DFT results

| compound | system | method | result |
|---|---|---|---|
| rock-salt MgO | Fe<sub>Mg</sub>, charge state +2, S = 2, approximate D4h symmetry | DD-PBE0 on HSE06 geometries | net spin on all the Fe atoms 3.76 electrons; net spin on all the Mg atoms 0.02 electrons; net spin on all the O atoms 0.21 electrons |
| isolated silver adatom on the (111) surface of rhodium subjected to 3% tensile biaxial strain | - | DFT (PBEsol) | distance to the nearest Rh atom (at its lowest site) 2.68 Å; height above the clean surface's outermost atom (at its lowest site) 2.13 Å; Bader charge (at its lowest site) 0.10 e; magnitude of its Hirshfeld spin moment (at its lowest site) 0.00 μB; energy in the hcp hollow less that in the fcc hollow 0.029 eV |